Computed values

Ag5Ca (F-43m) by LDA (remark: doubtful: it includes the strain energy of another functional's geometry) → energy of formation -0.14 eV per atom